{"compound": "InGaZnO₄ (amorphous, low density, 5.24 g/cm³)", "system": "O atom (bonded to 1 In, 1 Ga and 2 Zn; 2.80 Å from the defect) at an O vacancy (charge 0; the missing O was bonded to 1 In, 2 Ga and 1 Zn; nearest metals Zn at 1.7 Å, Ga at 1.8 Å, Ga at 1.9 Å, In at 2.5 Å and Zn at 3.7 Å)", "method": "r²SCAN", "remark": "such values missed their lab check; a learned potential made the glass; the sign means little, as η is near 1", "oxygen-17 quadrupolar coupling C_Q [MHz]": -4.24, "η (EFG)": 0.90}